Calculated properties

| formula | symmetry | system | theory | remark | result |
|---|---|---|---|---|---|
| bixbyite In2O3 | Ia-3 | C on O's site next to N on O's site, charge +3, C1 symmetry, local vibrational mode: the 7th highest of 7, in a phonon gap | r2SCAN | its lab check passed, but had no case like this | harmonic wavenumber shift Δν for ¹⁵N-for-¹⁴N substitution at the defect's nitrogen atom -1.8 cm⁻¹; harmonic vibrational frequency shift on substituting ¹³C for the defect's ¹²C -0.5 cm⁻¹ |
| diamond cubic Si | Fd-3m | B on Si's site next to a vacancy of Si, charge -1, C3v symmetry, local vibrational mode: the only one, 2-fold degenerate | r2SCAN | the ground state's spin is unsure | Δω_harm (¹¹B→¹⁰B at defect B) 26.5 cm⁻¹ |
| zinc-blende Si0.5Ge0.5 | #216 | hydrogen-oxygen pair (H_i–O_i), an ordered alloy, charge -1, Cs symmetry, local vibrational mode: the 2nd highest of 8, shared by the defect's O and H | r2SCAN | - | change in harmonic vibrational frequency upon ¹⁸O labeling of the ¹⁶O atom of the defect -10.3 cm⁻¹; ²⁸Si→³⁰Si isotope shift of the harmonic frequency for one Si atom 1.60 Å from the defect's H -1.6 cm⁻¹ |
| alpha-quartz SiO2 | P3221 | interstitial C, charge 0, C1 symmetry, local vibrational mode: the 2nd highest of 2, an asymmetric Si-C-Si stretch, in a phonon gap | r2SCAN | its lab check passed, but had no case like this | harmonic vibrational frequency shift on substituting ¹³C for the defect's ¹²C -28.4 cm⁻¹ |